Simulation summary

## CsIn3 (F222), Sn-on-In substitution (6-fold site), 1 in 18
GGA-PBEsol results
ΔE_sub: 0.19 eV

## Cu3AsS4 (P-43m), In substituting for As, 1 in 4
vdW-DF-C09 results
remark: doubtful: it includes the strain energy of another functional's geometry
ΔE_sub: -1.33 eV

## Rb2Na2ThO4 (C2/m), Ca substituting for Na, 1 in 6
HSE results
remark: doubtful: it includes the strain energy of another functional's geometry
ΔE_sub: -1.13 eV

## WC-type niobium mononitride, Ni-on-Nb substitution, 1 in 18
HSE results
remark: doubtful: it includes the strain energy of another functional's geometry
ΔE_sub: 4.05 eV

## AlNi2Ti2 (P4/mbm), Ag-on-Ni substitution, 1 in 12
DFT-LDA results
remark: doubtful: it includes the strain energy of another functional's geometry
ΔE_sub: 1.35 eV

## magnesium orthosilicate (Cmc21), Sn-on-Si substitution, 1 in 6
r2SCAN+rVV10 results
ΔE_sub: 3.71 eV

## PtS6SnTa (P1), vanadium-on-Ta substitution, 1 in 4
optB88-vdW results
remark: doubtful: it includes the strain energy of another functional's geometry
ΔE_sub: -0.06 eV

## δ-Al3Ni2, Bi-on-Al substitution (6-fold site), 1 in 18
BEEF-vdW results
ΔE_sub: 2.67 eV